Calculated properties

MgZnGeS₄ (Imma)
functional: r²SCAN
volume: 19.6 Å³ per atom

HgZnSe₂ (P3m1)
functional: PET-MAD-S 1.6 (machine-learned potential)
volume: 26.1 Å³ per atom

Ti2CoCu (P21/m)
functional: EAM (force field)
volume: 14.5 Å³ per atom

Al₂PN (P4̄m2)
functional: PET-OMat-S (machine-learned potential)
volume: 15.0 Å³ per atom